formula  space group  case  functional  remark  isotropic hyperfine coupling A_iso of the ⁷³Ge nucleus [MHz]  uniaxial part (A∥ − A_iso)/2 of the Ge-73 hyperfine tensor [MHz]
germanium-I  -  (C_{Ge}–H_{i}) defect complex, at the measured lattice, charge 0, spin 1/2, about C3v symmetry, nucleus: Ge with 4 Ge at 2.44 to 2.45 Å, 7.74 Å from the atom with the most spin, mean of 3 alike  r2SCAN on HSE06 geometries  the isotropic part lacks core polarization  -4.47  -0.46
α-quartz germanium dioxide  P3121  (F_{O}–Si_{Ge}) defect complex, charge 0, spin 1/2, about C1 symmetry, nucleus: Ge with 3 O at 1.77 to 1.78 Å, with the most spin  r2SCAN on HSE06 geometries  this charge is never the stable one; the isotropic part lacks core polarization  -747  -18.9